First-principles data

formula	system	method	remark	harmonic vibrational wavenumber ν̃ [cm^-1]
α-cristobalite SiO2(101) surface with 4.9 single silanol groups per nm²	band of the O-H stretch of OH bonded to Si (the lower in wavenumber of 2 such; one mode per cell) at the reacting site after the step Y-O-H* + HfCl4 → Y-O-HfCl3* + HCl (earlier: YCp3 binds at O-H and loses Cp as CpH, then H2O replaces the grafted group's Cp with OH, releasing CpH (twice)), computational cell 1.6 nm² in area	rev-vdW-DF2	such values missed their lab check in r2SCAN+rVV10; one OH had gained or lost an atom beforehand, which the equation doesn't show; the product may have lower forms	3622